First-principles data

According to transition-state theory on ωB97M-V//r2SCAN+rVV10, pentakis(dimethylamido)tantalum adsorbed on a full inhibitor layer of acetic acid (bound by AcOH + OH* → C2H3O2* + H2O; 3.4 per nm²), less one molecule per cell, on amorphous SiO2 surface bearing 4.1 OH groups per nm² (1.45 nm² cell, gas at 10 Pa) (remark: not checked against measurements; one patch of a glass that a learned potential made; the slab has a lower form; with estimated vibrations) has a log10(equilibrium coverage) of the molecularly adsorbed species at 250 °C, as a fraction of sites and with reactions neglected of -8.0.